Within rev-vdW-DF2, the reaction Hf(Cp)* → Hf* + (Cp)* on Si-terminated HfSi(210) (axes b < c < a) (remark: a much lower path may exist) is found to have a Hf-C bond length in the transition state (breaking bond) of 3.37 Å, a magnitude of the imaginary frequency at the transition state in the rigid-slab approximation of 67 cm^-1, a net Bader charge of the adsorbate at the transition state of -0.04 e and a zero-point energy contribution to the forward activation barrier of -0.04 eV.

S substituting for O in beta-gallium sesquioxide (charge 0, at a 3-fold site of O, Cs symmetry) was studied in HSE06 at r2SCAN's lattice, where its shortest S–Ga bond length at the defect equals 2.181 Å.

Within DFT-LDA, polar Pca2₁ Hf$_{0.25}$Zr$_{0.75}$O$_2$ containing Gd on 6.25% of cation sites together with compensating O-site vacancies on 1.56% of O sites (stress-free, one quasi-random Zr23Hf7Gd2O63 cell, uniform polarization reversal with the polar and spacer layers swapping roles) (remark: the same calculation in r2SCAN+rVV10 missed its lab check; real films switch at far lower fields) is found to have an intrinsic coercive field from the maximum slope of the switching path, forward of 7.9 MV/cm and an intrinsic coercive field for backward switching, from the steepest slope of the energy path of 5.8 MV/cm.

Within HSE, interstitial F in luzonite Ga3AlAs4 (space group P-43m) (an ordered alloy) (remark: a lower state may be missing; this method missed its lab check) is found to have a transition level ε(+/-) measured from the VBM of 0.26 eV and a transition level ε(+/-) measured down from the CBM of 1.42 eV.